Computed values

At the PET-OMat-S (machine-learned potential) level, cubic MgZnIn (F-43m) (remark: without LO-TO splitting) shows a highest optical phonon frequency at Γ of 193 cm-1.
At the WC level, tetragonal Zn3Ga (I4/mmm) shows a DOS within ~0.2 eV of E_F of 0.300 states/eV per atom and a mean Fermi speed of 13.93 10⁵ m/s.
At the DFT (PBEsol) level, tetragonal B7N4P3 (I-4m2) (at a pressure of 3 GPa) shows a cell volume per atom of 8.0 A^3/atom.
According to r2SCAN meta-GGA, rhombohedral TaO (tantalum(II) oxide) (R-3m) has a ρ of 14.80 g cm⁻³, a mean nearest-neighbour (NN) spacing of 2.291 angstrom, an a of 2.806 angstrom, a lattice parameter c of 9.721 angstrom and an average nearest-neighbor distance at the 6-coordinate Ta site of 2.291 angstrom.
At the r²SCAN+rVV10 level, tetragonal La5Ag (P4/mmm) (biaxially strained by +1% in the (110) plane) shows a computed bandgap energy of 0.00 eV.
According to rMS-RPBEl, tetragonal CdPb4Te5 (I4/mmm) has a cell volume per atom of 33.5 A^3/atom.
At the DFT (PBEsol) level, tetragonal NaBaP (P4/nmm) shows a minimum optical phonon frequency ω_min at the Γ point (imaginary modes negative) of 65.87 cm-1, a lattice thermal conductivity at room temperature, averaged over x, y and z of 2.103 W/(m K), an in-plane (⊥ c) lattice thermal conductivity at room temperature of 2.280 W/(m K), a lattice thermal conductivity κ_L along c at room temperature of 1.749 W/(m K) and an isotopically pure lattice thermal conductivity κ_pure at room temperature, averaged over x, y and z of 2.107 W/(m K).
At the HISS+SOC level, rhombohedral Rh4Bi4Se3S (R3) (+1.6% axial strain in the [11-20] direction) shows a computed smallest direct gap of 1.212 eV, an energy difference ΔE with respect to the unstrained lattice of 2.728 meV/atom and a uniaxial stress σ (positive in tension) of 2.677 GPa.